Simulation summary

PBE predicts that CrVO3 in C2/c has a net spin moment of 1.00 μB per atom. r²SCAN gives aluminum fluoride in I4/mcm a heat of formation of -3.86 eV/atom. When AlF3 (hexagonal, R-3c) is measured, the formation enthalpy is -1504.1 kJ/mol (298 K). r²SCAN gives Ba2PdO2F2 in I4/mmm a heat of formation of -2.77 eV/atom. r2SCAN+rVV10 gives Ta3SI7 in P-3m1 a net spin moment of 0.00 μB per atom. r²SCAN gives NiCrO(PO4) in C2/c a net spin moment of 0.12 μB per atom. PBEsol+DMFT at 600 K with a fixed double counting predicts that TiVSn in I4mm (double counting: fixed, kelvin: 600) has a magnetic-ion contribution to the states at the poorer edge of the DMFT gap (0 if there is no gap or a wide band sets it) of 0.0 %. r2SCAN+U fit to orders, mean field gives Fe2VO5 in C2/c (transition: Néel) a mean-field Néel temperature T_N from energy mapping of 424 K. PBE gives Fe4Co3O2 in I4/mmm a maximum magnetic moment on an individual atom of 3.28 Bohr magnetons, a μ_0M_s of 2.23 T, an absolute spin polarisation at the Fermi level of 67 % and an E(lowest non-FM order) − E(FM) of 54 meV per magnetic atom.